Calculated properties

compound & system & functional & remark & result \\
\hline
OH-terminated SiO2(101) (α-cristobalite, single silanols, 4.9 OH nm⁻²) & etch step (*NH)SiF(CH3)2 + HCl(g) → *NH2 + SiClF(CH3)2(g) (HCl breaking the last Si-N back bond), 1.63 nm² cell & transition-state theory on HSE06-D3(BJ)//r2SCAN+rVV10 with a ωB97M-V cluster correction & r2SCAN+rVV10 missed its lab check on barriers; a higher saddle may lie on the way; the saddle covers only a later part of the step & log₁₀[r(1 Torr, 25 °C)/s⁻¹] for reaction from the gas phase (r per free site) -3.7; log₁₀[r(1 Torr, 250 °C)/s⁻¹] for reaction from the gas phase (r per free site) -1.3; log₁₀[r(1 Torr, 600 °C)/s⁻¹] for reaction from the gas phase (r per free site) 0.0; log10 of the elementary-step rate constant in s⁻¹ from the adsorbed state at T = 25 °C -0.8; log10 of the elementary-step rate constant in s⁻¹ from the adsorbed state at T = 250 °C 4.6; log10 of the elementary-step rate constant in s⁻¹ from the adsorbed state at T = 600 °C 7.6 \\
(2×1) Si(100) with H on every dimer atom, one each & etch step F2(g) → 2 F (together on a further Si), with the surface's Si-Si and Si-H parted, and Si-H formed (the first reaction of F2 near the Si-Si dimer bond of (*Si)2(*SiH)SiF), 1.18 nm² cell & transition-state theory on r2SCAN+rVV10 & this method missed its lab check on barriers; another bond may react more easily; the saddle may be that of another motion & log10 of the rate of passing over the activation barrier in s⁻¹ per available site, gas reactant at 1 Torr, 250 °C 4.6; log10 of the rate of passing over the activation barrier in s⁻¹ per available site, gas reactant at 1 Torr, 600 °C 4.5 \\
Ge(111) with a single hydrogen atom chemisorbed on each first-layer germanium atom & etch step (*Ge)GeF3 + H2O(g) → *GeH + GeF3(OH)(g) (H2O breaking the last Ge-Ge back bond), 1.25 nm² cell & transition-state theory on rev-vdW-DF2//r2SCAN+rVV10 & r2SCAN+rVV10 missed its lab check on barriers & log₁₀[r(1 Torr, 25 °C)/s⁻¹] for reaction from the gas phase (r per free site) -26.5; log₁₀[r(1 Torr, 250 °C)/s⁻¹] for reaction from the gas phase (r per free site) -14.1; log₁₀[r(1 Torr, 600 °C)/s⁻¹] for reaction from the gas phase (r per free site) -7.4; log10 of the elementary-step rate constant in s⁻¹ from the adsorbed state at T = 25 °C -20.7; log10 of the elementary-step rate constant in s⁻¹ from the adsorbed state at T = 250 °C -6.7 \\